DFT results

With DFT-HSE06, we obtain for NbRbCsF₆ [P3̄1c] a maximum magnitude of the atomic-sphere moment μ(Nb) of 0.49 Bohr magnetons. With DFT-HSE06, we obtain for NiFeGaO4 [P4122] a maximum magnitude of the atomic-sphere moment μ(Fe) of 4.04 Bohr magnetons, a maximum magnitude of the atomic-sphere moment μ(Ni) of 1.71 Bohr magnetons and a maximum magnitude of the atomic-sphere moment μ(O) of 0.20 Bohr magnetons. With DFT-HSE06, we obtain for Pa₃AcO₈ [R3̄m] a maximum magnitude of the atomic-sphere moment μ(Pa) of 0.75 Bohr magnetons. With DFT-HSE06, we obtain for MoTlBr₆ [P1̄] a maximum magnitude of the atomic-sphere moment μ(Mo) of 2.10 Bohr magnetons. Calculations on BaCo4InO7 [P1] with DFT-HSE06 yield a maximum magnitude of the atomic-sphere moment μ(Co) of 2.85 Bohr magnetons and a maximum magnitude of the atomic-sphere moment μ(O) of 0.22 Bohr magnetons. With DFT-HSE06, we obtain for CoSb(PO4)2 [P-1] a maximum magnitude of the atomic-sphere moment μ(Co) of 2.58 Bohr magnetons. With DFT-HSE06, we obtain for Mn₂Zn₃Si₄O₁₄ [C2/c] a maximum magnitude of the atomic-sphere moment μ(Mn) of 3.34 Bohr magnetons. With DFT-HSE06, we obtain for NiNa₂KO₂ [P2₁/c] a maximum magnitude of the atomic-sphere moment μ(Ni) of 0.91 Bohr magnetons.